formula & space group & system & theory & result \\
\hline
AgCuRu$_{6}$ & C2/m & - & DFT (PBEsol) & DOS within ~0.2 eV of E$_{F}$ 1.308 states/eV per atom \\
Ca$_{8}$Mg$_{5}$Zn & Cmmm & pressure: 1 GPa & r2SCAN meta-GGA & maximum distance from Zn to its first-shell neighbors 3.256 angstrom; volumetric change -3.699 % \\
CoGaHfPd & F-43m & - & SCAN & DOS within ~0.2 eV of E$_{F}$ 0.264 states/eV per atom; average Fermi velocity 5.234 10⁵ m/s; spin polarization ratio near the Fermi energy 44.92 %; maximum site-projected spin moment 1.677 Bohr magnetons \\
Ni$_{3}$PdPt$_{4}$Sn$_{4}$ & Cm & - & r2SCAN meta-GGA & unit-cell edge length a 8.059 angstrom; cell parameter along the b axis 7.746 angstrom; c lattice constant 7.045 angstrom; ρ$_{calc}$ 12.93 g cm⁻³; ⟨d$_{NN}$⟩ 2.589 angstrom; β (conventional cell) 116.1 ° \\